{"compound": "gas-phase ion-pair formation e⁻ + Y(vinyl)Cl2 → YCl2⁺ + C2H3⁻ + e⁻", "method": "PBE0-D3(BJ)//ωB97X-D3(BJ)", "remark": "not checked against measurements", "thermochemical threshold energy at 0 K [eV]": 9.45}
{"compound": "vacuum-separated Hf₀.₅Zr₀.₅O₂ (100) slab containing 6 cation planes and constructed from the antipolar orthorhombic structure (space group Pbca)", "system": "-1.5% equibiaxial strain, adsorbate-free, plane-by-plane Hf/Zr alternation, hkl relative to a 10.0 × 5.2 × 5.1 Å cell", "method": "PBEsol on r²SCAN+rVV10 geometries", "remark": "not checked against measurements", "surface energy (mean of both faces, relative to the equally strained crystal) [J/m2]": 1.95, "energy relative to the bulk monoclinic (P21/c) phase without strain [meV per cation]": 579.1, "energy of the equally strained crystal that it was cut from relative to the bulk monoclinic (P21/c) phase without strain [meV per cation]": 57.7, "magnitude of the difference between its faces' vacuum levels [eV]": 0.34}
{"compound": "In-Zn-O in the amorphous phase (In:Zn at. ratio 1:3)", "system": "O atom (neighbours Zn at 1.93 Å (which has 4 O), Zn at 2.00 Å (4 O), Zn at 2.07 Å (3 O), In at 2.10 Å (5 O); 2.45 Å from the defect) at an O vacancy holding one H (charge +1; as H on metal; the missing O was bonded to 3 In and 1 Zn; nearest metals Zn at 2.0 Å, In at 2.1 Å, In at 2.2 Å, In at 2.7 Å and Zn at 2.8 Å)", "method": "HSE06 ΔSCF on r²SCAN geometries", "remark": "not checked against measurements; a learned potential made the glass; without the cell's charged background, about 0.2 eV higher per unit of positive charge", "core-level O 1s binding-energy shift (relative to its element's mean in the defect-free film) [eV]": 0.53}
{"compound": "a shorted capacitor of polar (Pca21) Hf0.5Zr0.5O2 (001) between W(110) electrodes", "system": "8 cation planes thick, ordered alloy, bcc W strained to fit the film, abrupt single-domain model, polarization counted from cubic fluorite, with 1/2 O removed and 1/2 F added for each outermost cation at its top interface, polarized away from the top interface", "method": "LDA on r²SCAN+rVV10 geometries", "remark": "the same calculation in HSE06 missed its lab check", "electron barrier (interface that the polarization points away from) [eV]": 1.09, "electron barrier (interface that the polarization points toward) [eV]": 1.55, "hole barrier (interface that the polarization points away from) [eV]": 2.91, "hole barrier (interface that the polarization points toward) [eV]": 2.45}
{"compound": "gas-phase reaction SiF3(OEt) → SiF2(OEt) + F", "method": "a collision-limit estimate on CCSD(T)//PBE0-D3(BJ)", "remark": "not checked against measurements", "log10 of an upper bound on the high-pressure rate constant in s⁻¹ (200 °C)": -57.9, "log10 of an upper bound on the high-pressure rate constant in s⁻¹ (300 °C)": -44.7, "log10 of an upper bound on the high-pressure rate constant in s⁻¹ (400 °C)": -35.4}
{"compound": "loss of one F atom from adsorbed SiF₂ to the surface, forming SiF* and F*, on Si-terminated CoSi₂(111)", "method": "RPBE//rev-vdW-DF2", "activation barrier from the adsorbed reactant [eV]": 1.09, "energy of the transition state relative to the gas-phase reactant [eV]": -0.51}
{"compound": "SiH₄ adsorbate on a clean NiO(100) substrate", "system": "intact molecule, surface coverage 0.73 nm^-2", "method": "HSE06-D3//r²SCAN+rVV10", "remark": "not checked against measurements; no Hubbard U", "adsorption energy (negative if bound) [eV]": -0.80}
{"compound": "Cl_ad on NiAl(110) (mixed Al/Ni termination)", "system": "1.4 Cl atoms per nm², energetically preferred site", "method": "rev-vdW-DF2", "largest displacement of a host atom [Å]": 0.13, "strain energy of the host lattice [eV]": 0.14}
{"compound": "rock-salt zirconium mononitride", "space_group": "No. 225", "system": "W_Zr center", "method": "RPBE", "remark": "not checked against measurements", "isotropic principal value of the elastic dipole (positive if it expands the crystal) [eV]": -6.6}
{"compound": "alpha-quartz silicon dioxide", "space_group": "No. 154", "system": "V_O center, spin magnetic moments of 0 and 1 μB in charge states 0 and -1, respectively", "method": "DD-r²SCAN + one-dimensional multiphonon theory with HSE06 coupling", "remark": "the same atoms are lower as another defect; from an extrapolated curve; such values missed their lab check badly, and real capture can be far faster", "direct multiphonon capture cross-section at 300 K (electron capture at charge 0) [cm²]": 1.9e-17}
{"compound": "a single Mn adatom on monolayer h-BN", "system": "unreacted with the surface", "method": "HSE06+D3(BJ)//r²SCAN+rVV10", "remark": "the same calculation in r2SCAN+rVV10 missed its lab check", "binding energy against the free atom (positive if bound) [eV]": 0.32}
{"compound": "gaseous W(tBu)F4", "system": "name: (tert-butyl)tetrafluorotungsten", "method": "ωB97M-V//ωB97X-D3(BJ)", "remark": "not checked against measurements", "adiabatic ionization energy [eV]": 7.96}
{"compound": "In-Ga-Zn oxide (amorphous, 2:1:1 metal atomic ratio)", "system": "O atom (neighbours Ga at 1.82 Å (which has 4 O), Zn at 2.02 Å (5 O), In at 2.14 Å (6 O); 2.63 Å from the defect) at an O vacancy holding one H (charge -1; as H on metal; the missing O was bonded to 1 In, 1 Ga and 1 Zn; nearest metals Zn at 1.9 Å, In at 2.2 Å, Ga at 2.4 Å, Ga at 3.0 Å and Ga at 3.4 Å)", "method": "HSE06 ΔSCF on r²SCAN geometries", "remark": "not checked against measurements; a learned potential made the glass; metals trap two of the electrons, and in HSE06 such forms are almost never as stable as charge +1; includes a lasting rearrangement of the glass; without the cell's charged background, about 0.2 eV higher per unit of positive charge", "core-level O 1s binding-energy shift (relative to its element's mean in the defect-free film) [eV]": -0.20}
{"compound": "rhombohedral-stacked WS₂ bilayer in the AbA BcB configuration", "system": "out-of-plane pressure of 4 GPa, stacking labeled bottom to top, anions in uppercase", "method": "HSE06 on r²SCAN+rVV10 geometries", "remark": "not checked against measurements", "valence band maximum relative to the vacuum above (at Γ) [eV]": -5.529, "share of the valence band maximum on layer 1 from the bottom [%]": 46, "share of the valence band maximum on layer 2 from the bottom [%]": 54, "conduction band minimum relative to the vacuum above (at K) [eV]": -3.953, "share of the conduction band minimum on layer 1 from the bottom [%]": 100, "share of the conduction band minimum on layer 2 from the bottom [%]": 0.00}
{"compound": "reaction Mo(N(CH3)2)4(g) + 8 HCOOH(g) → Mo(s) + 16 CO(g) + 20 H2(g) + 2 N2(g)", "method": "rev-vdW-DF2", "remark": "this method missed its lab check, putting depositions too far uphill", "electronic reaction energy [eV]": 22.45, "reaction free energy with each gas at 1 bar (200 °C) [eV]": -1.13, "reaction free energy with each gas at 1 bar (300 °C) [eV]": -5.02, "reaction free energy with each gas at 1 bar (400 °C) [eV]": -8.94}
{"compound": "the gas-phase dissociative electron attachment e⁻ + PH(SiH3) → PH⁻ + SiH3", "method": "r²SCAN-D4//ωB97X-D3(BJ)", "remark": "not checked against measurements", "thermochemical threshold energy at 0 K [eV]": 1.76}
{"compound": "Ta on Al's site in a stack of amorphous Al2O3 between TaN(001) electrodes with 4.8 more O per nm²", "system": "2.4 Å from the electrode's outer plane at interface 1, at a site bonded to 4 O, 8.0×10¹³ per cm²", "method": "DFT-PBEsol", "remark": "one site in one model; includes a wider rearrangement of the stack; not checked against measurements", "formation energy at the electrode's Fermi level (against bcc Ta and fcc Al) [eV]": 0.95}
{"compound": "Cl substituting for Si at the coincidence interface of tetragonal MoSi₂(110) with Ta-terminated WC-type TaN(0001)", "system": "substituting at the Si site of greatest compression, areal density one solute per 0.71 nm², 4:9 cell matching, rotation angle 0.1°, TaN in-plane strains of 2.8% and 2.5%", "method": "DFT-r2SCAN", "remark": "not checked against measurements; an idealized interface, with no sites tried inside the TaN", "segregation energy from a substitutional site in bulk MoSi2 (negative if bound) [eV]": -0.04}
{"compound": "the gas-phase ion-pair formation e⁻ + AlCl2(NC4H8) → AlCl2⁻ + NC4H8⁺ (rearranged) + e⁻", "system": "ligand: pyrrolidino", "method": "CCSD(T)//ωB97X-D3(BJ)", "remark": "not checked against measurements", "thermochemical threshold energy at 0 K [eV]": 6.92}
{"compound": "aqueous [Ni(C2H3O2)(H2O)5]⁺", "system": "octahedral, triplet, ligand bound by 1 carboxyl O; ligand, in any protonation state: acetate", "method": "ωB97M-V/SMD//B3LYP-D4 with 12 explicit outer waters", "total intrinsic atomic orbital charge on the outer waters [e]": 0.30}
{"compound": "amorphous In-Ga-Zn oxide (In:Ga:Zn = 2:2:1)", "system": "In atom (bonded to 5 O; to 6 O without the defect; 2.85 Å from the defect) at interstitial H (charge -1; as a hydroxyl; nearest metals In at 2.5 Å, Zn at 2.5 Å, In at 2.9 Å, Zn at 3.0 Å and In at 3.2 Å)", "method": "LAK on r²SCAN geometries", "remark": "such values missed their lab check, which had only other elements; a learned potential made the glass; metals trap two of the electrons, and in HSE06 such forms are almost never as stable as charge +1; includes a lasting rearrangement of the glass", "quadrupole coupling C_Q of ¹¹⁵In [MHz]": -137}
{"compound": "In-Ga-Zn oxide (amorphous, 10:1:1 metal atomic ratio)", "system": "In atom (bonded to 6 O; 3.96 Å from the defect) at an O vacancy holding one H (charge -1; as H on metal; the missing O was bonded to 2 In and 1 Ga; nearest metals Ga at 2.0 Å, In at 2.7 Å, In at 3.0 Å, In at 3.1 Å and In at 3.4 Å)", "method": "LAK on r²SCAN geometries", "remark": "such values missed their lab check, which had only other elements; a learned potential made the glass; it may ionize in a larger cell; metals trap two of the electrons, and in HSE06 such forms are almost never as stable as charge +1; includes a lasting rearrangement of the glass", "quadrupole coupling C_Q of ¹¹⁵In [MHz]": 155}
{"compound": "Cu substituting for Al at the metastable form of the coincidence interface of Al-terminated θ-CuAl2(001) with Ta-terminated WC-type TaN(0001)", "system": "one antisite atom per 1.08 nm², matched at 3:15 surface cells, rotated by 15°, TaN strained by 0.1% and -3.7%", "method": "RPBE", "remark": "the same calculation in r2SCAN missed its lab check; an idealized interface, with no sites tried inside the TaN; the clean interface may be only metastable; the conductor would break within itself first; the fracture surfaces are metastable", "Rice-Wang change in the work of separation per antisite atom (negative if embrittling) (antisite atom on the TaN fracture surface) [eV]": -0.99}
{"compound": "gas-phase SbHBr fragmenting into SbBr and atomic hydrogen", "method": "r²SCAN-D4//ωB97X-D3(BJ)", "remark": "not checked against measurements", "bond dissociation energy at 0 K [eV]": 2.47}